SiSn in P63mc; GFN1-xTB (tight binding); volume: 27.5 Å³ per atom
intermetallic Ag6AlBi in Pmm2; DFT-r2SCAN; calculated band gap: 0.00 eV